With DFT (r2SCAN), we obtain for a Cr(Ga) center in zinc-blende GaN (space group F4̄3m, #216) (1 in 27) an a of 4.501 Å, an average distance from the dopant site to its 4 nearest neighbors of 1.954 Å and a relative change in volume per atom of 0.200 %. With DFT (r2SCAN), we obtain for Mg₄La₂PtAg (space group Amm2, #38) an a of 8.306 Å, a unit-cell parameter b of 4.461 Å, a lattice constant c of 10.52 Å, a ρ of 5.777 g/cm3, a ⟨dNN⟩ of 2.857 Å and a shortest interatomic distance of 2.785 Å. With DFT (r2SCAN), we obtain for SrPd2Ga5 (space group Immm) an a of 4.123 Å, a unit-cell parameter b of 7.219 Å and a lattice constant c of 10.09 Å. With DFT-PBEsol, we obtain for a (110) film of Sc3Pd2Zn (about 9 Å thick) an a of 4.656 Å, a unit-cell parameter b of 9.720 Å, a ⟨dNN⟩ of 2.736 Å and a vertical height h between the lowest and highest atoms of 7.075 Å. Calculations on an Ag(Pt) center in LaPt₄Au₈ (space group I4/mmm, #139) (25% Ag) with DFT (r2SCAN) yield an a of 9.268 Å, a lattice constant c of 5.668 Å, an average distance from the dopant site to its 10 nearest neighbors of 2.814 Å and a relative change in volume per atom of 0.795 %. Calculations on Ga₆N₅Sb (space group Pm, #6) with DFT (r2SCAN) yield an a of 5.909 Å, a unit-cell parameter b of 3.300 Å and a lattice constant c of 8.403 Å. With DFT (r2SCAN), we obtain for Sr₂PdLiAs₂ (space group Amm2, #38) an a of 8.643 Å, a unit-cell parameter b of 4.349 Å, a lattice constant c of 7.542 Å, a ρ of 5.136 g/cm3, a ⟨dNN⟩ of 2.769 Å and a mean bond length at the Li site for 3-fold coordination of 2.512 Å. Calculations on a Lu substitutional on Sb (site 1 of 2) in hexagonal GeSb$_{4}$Te$_{7}$ (space group P$\bar{3}$m1) (1 out of 12) with r²SCAN+rVV10 yield an a of 4.274 Å, a lattice constant c of 24.07 Å, an average distance from the dopant site to its 6 nearest neighbors of 3.037 Å and a relative change in volume per atom of 0.902 %. With DFT-PBEsol, we obtain for a Ge(Ti) center in Ti₃Al (space group P6₃/mmc, #194) (1 in 18) an a of 5.707 Å, a lattice constant c of 4.587 Å, an average distance from the dopant site to its 12 nearest neighbors of 2.826 Å and a relative change in volume per atom of -0.501 %. Calculations on BaV3O8 (space group R-3) with DFT-PBEsol yield an a of 5.006 Å and a lattice constant c of 21.58 Å. With DFT (r2SCAN), we obtain for Bi substituting for Sb in RhGaSb (space group F-43m) (1 in 8) an a of 6.148 Å, an average distance from the dopant site to its 4 nearest neighbors of 2.742 Å and a relative change in volume per atom of 1.101 %. Calculations on Na₃LuAs₂ (space group C2/m, #12) with DFT-PBEsol yield an a of 7.919 Å, a unit-cell parameter b of 4.576 Å, a lattice constant c of 7.112 Å, a ρ of 5.074 g/cm3, a ⟨dNN⟩ of 2.836 Å and a mean bond length at the Lu site for 6-fold coordination of 3.020 Å.